Computed values

Formula  System  Method  Remark  Initial-state O 1s core-level binding energy shift relative to the O average in the defect-free film [eV]  Change in the atom's initial-state O 1s binding energy on introducing the defect [eV]
amorphous InGaZnO4 (cooled at 3 K/ps)  O atom (bonded to 1 In and 2 Ga; 2.76 Å from the defect) at an O vacancy holding one H (charge -1; as H on metal; the missing O was bonded to 3 In; nearest metals In at 1.6 Å, In at 2.1 Å, In at 2.2 Å, Ga at 2.9 Å and Ga at 3.5 Å)  r²SCAN  not checked against measurements; a learned potential made the glass; metals trap two of the electrons, and in HSE06 such forms are almost never as stable as charge +1; without the cell's charged background, about 0.2 eV higher per unit of positive charge; with the core hole its sign may differ  -0.32  -0.12